When a phosphorus-for-oxygen substitution in alpha-quartz SiO$_2$ (spin magnetic moments of 1 and 2 μB in charge states +2 and +1, respectively, metastable in charge state +2) is calculated with HISS (remark: it has rearranged away from the named sites; the spin is unsure; such values missed their lab check), the E$_{em}$^vert (e⁻ capture, initial q = +2) is 3.65 eV and the optical ionization energy (vertical) for hole detrapping from charge +2 is 5.33 eV.